Formula; System; Method; Remark; ¹¹⁵In C_Q [MHz]
low-density amorphous structure of InGaZnO4 at 4.75 grams per cubic centimetre; "In atom (bonded to 5 O; 3.80 Å from the defect) at an O vacancy holding one H (charge -1; as H on metal; the missing O was bonded to 1 In, 1 Ga and 1 Zn; nearest metals Zn at 1.6 Å, Ga at 2.0 Å, In at 2.5 Å, Ga at 3.2 Å and Zn at 3.7 Å)"; HSE06 on r2SCAN geometries; "such values missed their lab check, which had only other elements; a learned potential made the glass; metals trap two of the electrons, and in HSE06 such forms are almost never as stable as charge +1"; 265